{"formula": "Co4PtAl5", "sg": "P4/mmm", "case": "+2.25% [110]/[001] shear strain", "xc": "HSE06", "remark": "without LO-TO splitting", "highest-frequency Γ mode without LO–TO splitting [cm⁻¹]": 444}
{"formula": "CdZn5S4Se2", "sg": "P3m1", "xc": "PBEsol", "remark": "without LO-TO splitting", "highest-frequency Γ mode without LO–TO splitting [cm⁻¹]": 337}
{"formula": "C15 NbCr2", "sg": "Fd-3m", "xc": "MS2", "mean density of states in a window of roughly ±0.2 eV centred on E_F [states/eV per atom]": 1.021}
{"formula": "Y2RhSi", "sg": "Amm2", "xc": "HSE06", "remark": "without LO-TO splitting", "highest-frequency Γ mode without LO–TO splitting [cm⁻¹]": 313}